Calculated properties

mBEEF gives a Mg3Pr(110) slab (space group No. 225) (5.2 Å thick) (remark: doubtful) a DOS near EF (about ±0.2 eV) of 1.147 states/eV per atom and a spin polarisation near the Fermi level of 46.02 %.